## Pd6Zn2B (space group Fm-3m), (111) surface, 4.6 Å film
r²SCAN+D3(BJ)-ATM results
surface energy σ: 1.6 J/m^2

## TiHf<sub>2</sub>Se<sub>2</sub>Te<sub>4</sub>, neutral antisite titanium on the tellurium sublattice (Ti<sub>Te</sub>) (next to 3 Hf) in a sheet, vs. pure elements, 27 atoms/cell
PET-MAD-S 1.6 (machine-learned potential) results
formation energy: 3.4 eV

## Sc3Zr (space group C2/m)
DFT (PBEsol) results
density of states within about 0.4 eV of the Fermi energy: 1.478 states/eV per atom

## Mn2Au4Pd3 (space group C2/m)
PBEsol+DMFT results
remark: not the ground state
maximum long-time d-shell magnetic moment in the paramagnetic phase: 4.047 μB
max. instantaneous d moment: 4.122 μB

## AlHf<sub>3</sub>N (space group Cmcm), substitutional magnesium impurity at the hafnium site (Mg<sub>Hf</sub>) (15-fold site), substitution level 1/18
DFT (PBEsol) results
density of states within about 0.4 eV of the Fermi energy: 0.515 states/eV per atom

## Au<sub>2</sub>La(110) (space group Imma), slab thickness = 9.8 Å
HSE12s results
density of states within about 0.2 eV of the Fermi energy: 0.579 states/eV per atom

## RhCu (space group I41/amd), neutral Rh-on-Cu antisite, 32-atom cell, Cu-rich
PET-MAD-S 1.6 (machine-learned potential) results
formation energy: -0.1 eV

## Ga<sub>3</sub>NiCa<sub>3</sub> (space group P-1), substitutional palladium impurity at the nickel site (Pd<sub>Ni</sub>), substitution level 1/4
DFT (PBEsol) results
density of states within about 0.4 eV of the Fermi energy: 0.654 states/eV per atom

## AgMg<sub>2</sub>F<sub>5</sub> (space group Cmcm), substitutional bromine impurity at the fluorine site (Br<sub>F</sub>) (site 3 of 3), substitution level 1/30
DFT (PBEsol) results
theoretical maximum gap around the Fermi energy: 2.008 eV
theoretical ε(lowest unoccupied) − ε(highest occupied): 2.008 eV

## CuZr<sub>2</sub>P (space group Amm2), substitutional manganese impurity at the copper site (Mn<sub>Cu</sub>), substitution level 1/7
r2SCAN meta-GGA results
density of states within about 0.4 eV of the Fermi energy: 0.609 states/eV per atom

## ordered Mg<sub>0.2</sub>Hg<sub>0.4</sub>Zn<sub>0.4</sub>Se (space group I-4m2), substitutional calcium impurity at the magnesium site (Ca<sub>Mg</sub>), substitution level 1/5
HLE16 results
theoretical maximum gap around the Fermi energy: 1.494 eV
theoretical ε(lowest unoccupied) − ε(highest occupied): 1.494 eV

## Cu4In (space group C2/c), Mg substituting for In, 1 in 6
SevenNet-0 (machine-learned potential) results
substitutional energy: -0.2 eV

## NbBaP<sub>2</sub>O<sub>8</sub> (space group P-3m1)
DFT (PBEsol) results
bulk modulus: 72 GPa

## Bi<sub>2</sub>FeMgO<sub>6</sub> (space group R3), substitutional arsenic impurity at the bismuth site (As<sub>Bi</sub>) (site 2 of 2), substitution level 1/8
DFT (PBEsol) results
density of states within about 0.4 eV of the Fermi energy: 0.289 states/eV per atom
DOS spin polarization near E<sub>F</sub>: -84.76 %
total spin moment per cell: 16 μB
max. atomic spin moment m<sub>s</sub>: 3.770 μB

## AlB2-type ZrB<sub>2</sub>, substitutional iridium impurity at the zirconium site (Ir<sub>Zr</sub>), substitution level 1/8
mBEEF results
density of states within about 0.4 eV of the Fermi energy: 0.216 states/eV per atom

## Li<sub>2</sub>BF<sub>5</sub> (space group I4<sub>1</sub>/amd), neutral boron-site vacancy (V<sub>B</sub>), 32-site supercell
r2SCAN meta-GGA results
remark: doubtful: the cell, or its vacuum, may be too small for this result
mean outward relaxation of the nearest neighbours around the defect: 0.419 Å
maximum host-atom displacement: 0.499 Å